According to RPBE + Boltzmann transport, CuAuSn (space group I4/mmm) (remark: the same calculation in r2SCAN missed its lab check) has a ρph along the a axis at 373 K of 15.6 uOhm cm, an electrical resistivity due to phonon scattering at 373 K, current along c of 21.9 uOhm cm and an average electrical resistivity over crystal directions at 373 K, phonon scattering only of 17.2 uOhm cm. At the PBEsol + Boltzmann transport level, B19 MoRh (space group Pmma) (remark: the same calculation in r2SCAN missed its lab check; the lattice has imaginary phonons at 295 K in one or more functionals) shows a ρph along the a axis at 373 K of 14.7 uOhm cm, a phonon-limited electrical resistivity along b at 373 K of 12.4 uOhm cm, an electrical resistivity due to phonon scattering at 373 K, current along c of 14.5 uOhm cm and an average electrical resistivity over crystal directions at 373 K, phonon scattering only of 13.8 uOhm cm. According to RPBE + Boltzmann transport, Al5W (space group P6_322) (remark: the same calculation in r2SCAN missed its lab check) has a ρph along the a axis at 373 K of 14.1 uOhm cm, an electrical resistivity due to phonon scattering at 373 K, current along c of 22.0 uOhm cm and an average electrical resistivity over crystal directions at 373 K, phonon scattering only of 16.0 uOhm cm. At the r2SCAN+SOC + Boltzmann transport level, β1-PdZn (remark: the same calculation in r2SCAN missed its lab check) shows a ρph along the a axis at 373 K of 6.38 uOhm cm, an electrical resistivity due to phonon scattering at 373 K, current along c of 3.40 uOhm cm and an average electrical resistivity over crystal directions at 373 K, phonon scattering only of 4.94 uOhm cm. At the RPBE + Boltzmann transport level, WC-type tantalum(III) nitride (remark: the same calculation in r2SCAN missed its lab check) shows a ρph along the a axis at 373 K of 38.9 uOhm cm, an electrical resistivity due to phonon scattering at 373 K, current along c of 61.4 uOhm cm and an average electrical resistivity over crystal directions at 373 K, phonon scattering only of 44.3 uOhm cm. According to PBEsol + Boltzmann transport, W2CoB2 (space group Immm) (remark: the same calculation in r2SCAN missed its lab check) has a ρph along the a axis at 373 K of 23.2 uOhm cm, a phonon-limited electrical resistivity along b at 373 K of 17.6 uOhm cm, an electrical resistivity due to phonon scattering at 373 K, current along c of 31.0 uOhm cm and an average electrical resistivity over crystal directions at 373 K, phonon scattering only of 22.7 uOhm cm. According to r2SCAN+SOC + Boltzmann transport, lutetium monosilicide (space group Cmcm) (remark: the same calculation in r2SCAN missed its lab check) has a ρph along the a axis at 373 K of 67.3 uOhm cm, a phonon-limited electrical resistivity along b at 373 K of 40.8 uOhm cm, an electrical resistivity due to phonon scattering at 373 K, current along c of 12.3 uOhm cm and an average electrical resistivity over crystal directions at 373 K, phonon scattering only of 24.8 uOhm cm. According to r2SCAN+SOC + Boltzmann transport, NiAs-type IrSn (remark: the same calculation in r2SCAN missed its lab check) has a ρph along the a axis at 373 K of 12.6 uOhm cm, an electrical resistivity due to phonon scattering at 373 K, current along c of 28.1 uOhm cm and an average electrical resistivity over crystal directions at 373 K, phonon scattering only of 15.4 uOhm cm. According to RPBE + Boltzmann transport, LaPd2Si2 (space group I4/mmm) (remark: the same calculation in r2SCAN missed its lab check) has a ρph along the a axis at 373 K of 34.8 uOhm cm, an electrical resistivity due to phonon scattering at 373 K, current along c of 14.5 uOhm cm and an average electrical resistivity over crystal directions at 373 K, phonon scattering only of 23.7 uOhm cm. According to RPBE + Boltzmann transport, hexagonal close-packed osmium has a ρph along the a axis at 373 K of 11.6 uOhm cm, an electrical resistivity due to phonon scattering at 373 K, current along c of 7.86 uOhm cm and an average electrical resistivity over crystal directions at 373 K, phonon scattering only of 10.0 uOhm cm. At the RPBE + Boltzmann transport level, ThCr2Si2-type ScCo2Si2 (remark: the same calculation in r2SCAN missed its lab check) shows a ρph along the a axis at 373 K of 31.1 uOhm cm, an electrical resistivity due to phonon scattering at 373 K, current along c of 14.7 uOhm cm and an average electrical resistivity over crystal directions at 373 K, phonon scattering only of 22.7 uOhm cm. At the r2SCAN + Boltzmann transport level, Pd2Si (space group P-62m) (remark: this method missed its lab check; the phonons aren't converged) shows a ρph along the a axis at 373 K of 31.4 uOhm cm, an electrical resistivity due to phonon scattering at 373 K, current along c of 23.3 uOhm cm and an average electrical resistivity over crystal directions at 373 K, phonon scattering only of 28.2 uOhm cm. At the PBEsol + Boltzmann transport level, Zr2Al (space group I4/mcm) (remark: the same calculation in r2SCAN missed its lab check; the mean free path is too short for Boltzmann transport to be reliable) shows a ρph along the a axis at 373 K of 77.0 uOhm cm, an electrical resistivity due to phonon scattering at 373 K, current along c of 46.6 uOhm cm and an average electrical resistivity over crystal directions at 373 K, phonon scattering only of 63.2 uOhm cm. According to r2SCAN + Boltzmann transport, NiCuSb2 (space group P-3m1) (remark: this method missed its lab check) has a ρph along the a axis at 373 K of 10.1 uOhm cm, an electrical resistivity due to phonon scattering at 373 K, current along c of 17.4 uOhm cm and an average electrical resistivity over crystal directions at 373 K, phonon scattering only of 11.8 uOhm cm. At the r2SCAN+SOC + Boltzmann transport level, hcp rhenium (space group P6_3/mmc) (remark: the phonons aren't converged; the lattice has imaginary phonons at 295 K in one or more functionals) shows a ρph along the a axis at 373 K of 21.9 uOhm cm, an electrical resistivity due to phonon scattering at 373 K, current along c of 17.9 uOhm cm and an average electrical resistivity over crystal directions at 373 K, phonon scattering only of 20.4 uOhm cm. At the PBEsol + Boltzmann transport level, CaCu2Si2 (space group I4/mmm) (remark: the same calculation in r2SCAN missed its lab check) shows a ρph along the a axis at 373 K of 12.4 uOhm cm, an electrical resistivity due to phonon scattering at 373 K, current along c of 8.68 uOhm cm and an average electrical resistivity over crystal directions at 373 K, phonon scattering only of 10.8 uOhm cm. At the r2SCAN + Boltzmann transport level, CaNi2Si (space group P6_3/mmc) (remark: this method missed its lab check) shows a ρph along the a axis at 373 K of 10.7 uOhm cm, an electrical resistivity due to phonon scattering at 373 K, current along c of 62.5 uOhm cm and an average electrical resistivity over crystal directions at 373 K, phonon scattering only of 14.8 uOhm cm. According to RPBE + Boltzmann transport, Pd5AgP (space group P4/mmm) (remark: the same calculation in r2SCAN missed its lab check) has a ρph along the a axis at 373 K of 13.3 uOhm cm, an electrical resistivity due to phonon scattering at 373 K, current along c of 16.9 uOhm cm and an average electrical resistivity over crystal directions at 373 K, phonon scattering only of 14.3 uOhm cm. At the RPBE + Boltzmann transport level, MnP-type rhodium monosilicide (remark: the same calculation in r2SCAN missed its lab check) shows a ρph along the a axis at 373 K of 346 uOhm cm, a phonon-limited electrical resistivity along b at 373 K of 35.8 uOhm cm, an electrical resistivity due to phonon scattering at 373 K, current along c of 95.0 uOhm cm and an average electrical resistivity over crystal directions at 373 K, phonon scattering only of 72.6 uOhm cm. At the r2SCAN+SOC + Boltzmann transport level, L10 PtZn (space group P4/mmm) (remark: the same calculation in r2SCAN missed its lab check) shows a ρph along the a axis at 373 K of 5.15 uOhm cm, an electrical resistivity due to phonon scattering at 373 K, current along c of 3.63 uOhm cm and an average electrical resistivity over crystal directions at 373 K, phonon scattering only of 4.52 uOhm cm. At the PBEsol + Boltzmann transport level, MgAu2Ga (space group P6_3/mmc) (remark: the same calculation in r2SCAN missed its lab check) shows a ρph along the a axis at 373 K of 8.14 uOhm cm, an electrical resistivity due to phonon scattering at 373 K, current along c of 24.0 uOhm cm and an average electrical resistivity over crystal directions at 373 K, phonon scattering only of 10.4 uOhm cm. At the r2SCAN+SOC + Boltzmann transport level, D019 MoIr3 (remark: the same calculation in r2SCAN missed its lab check) shows a ρph along the a axis at 373 K of 22.9 uOhm cm, an electrical resistivity due to phonon scattering at 373 K, current along c of 21.3 uOhm cm and an average electrical resistivity over crystal directions at 373 K, phonon scattering only of 22.3 uOhm cm. At the r2SCAN + Boltzmann transport level, D023 Al3Zr (space group I4/mmm) (D023 structure) (remark: this method missed its lab check) shows a ρph along the a axis at 373 K of 11.1 uOhm cm, an electrical resistivity due to phonon scattering at 373 K, current along c of 21.8 uOhm cm and an average electrical resistivity over crystal directions at 373 K, phonon scattering only of 13.3 uOhm cm. According to r2SCAN + Boltzmann transport, AlB2-type scandium diboride (space group P6/mmm) (remark: this method missed its lab check) has a ρph along the a axis at 373 K of 12.2 uOhm cm, an electrical resistivity due to phonon scattering at 373 K, current along c of 13.8 uOhm cm and an average electrical resistivity over crystal directions at 373 K, phonon scattering only of 12.7 uOhm cm. At the r2SCAN+SOC + Boltzmann transport level, ZrIr (space group Cmcm) (remark: the same calculation in r2SCAN missed its lab check) shows a ρph along the a axis at 373 K of 10.9 uOhm cm, a phonon-limited electrical resistivity along b at 373 K of 70.9 uOhm cm, an electrical resistivity due to phonon scattering at 373 K, current along c of 23.7 uOhm cm and an average electrical resistivity over crystal directions at 373 K, phonon scattering only of 20.2 uOhm cm. At the r2SCAN+SOC + Boltzmann transport level, alpha-ThSi2-type lanthanum disilicide (remark: the same calculation in r2SCAN missed its lab check) shows a ρph along the a axis at 373 K of 29.0 uOhm cm, an electrical resistivity due to phonon scattering at 373 K, current along c of 31.0 uOhm cm and an average electrical resistivity over crystal directions at 373 K, phonon scattering only of 29.7 uOhm cm. According to RPBE + Boltzmann transport, NiAs-type CuSn (remark: the same calculation in r2SCAN missed its lab check) has a ρph along the a axis at 373 K of 8.15 uOhm cm, an electrical resistivity due to phonon scattering at 373 K, current along c of 11.1 uOhm cm and an average electrical resistivity over crystal directions at 373 K, phonon scattering only of 8.94 uOhm cm. According to PBEsol + Boltzmann transport, LaCu2 (space group P6/mmm) (remark: the same calculation in r2SCAN missed its lab check) has a ρph along the a axis at 373 K of 19.2 uOhm cm, an electrical resistivity due to phonon scattering at 373 K, current along c of 33.1 uOhm cm and an average electrical resistivity over crystal directions at 373 K, phonon scattering only of 22.3 uOhm cm. According to r2SCAN+SOC + Boltzmann transport, CuAu-type LiBi (remark: the same calculation in r2SCAN missed its lab check) has a ρph along the a axis at 373 K of 19.2 uOhm cm, an electrical resistivity due to phonon scattering at 373 K, current along c of 51.3 uOhm cm and an average electrical resistivity over crystal directions at 373 K, phonon scattering only of 24.2 uOhm cm. At the r2SCAN + Boltzmann transport level, B11 TiCu (remark: this method missed its lab check) shows a ρph along the a axis at 373 K of 21.1 uOhm cm, an electrical resistivity due to phonon scattering at 373 K, current along c of 33.4 uOhm cm and an average electrical resistivity over crystal directions at 373 K, phonon scattering only of 24.1 uOhm cm. According to PBEsol + Boltzmann transport, hexagonal WC (space group P-6m2) (remark: the same calculation in r2SCAN missed its lab check) has a ρph along the a axis at 373 K of 15.5 uOhm cm, an electrical resistivity due to phonon scattering at 373 K, current along c of 15.9 uOhm cm and an average electrical resistivity over crystal directions at 373 K, phonon scattering only of 15.6 uOhm cm. According to RPBE + Boltzmann transport, delta-Pd2Al3 (space group P-3m1) (remark: the same calculation in r2SCAN missed its lab check) has a ρph along the a axis at 373 K of 8.44 uOhm cm, an electrical resistivity due to phonon scattering at 373 K, current along c of 11.5 uOhm cm and an average electrical resistivity over crystal directions at 373 K, phonon scattering only of 9.26 uOhm cm.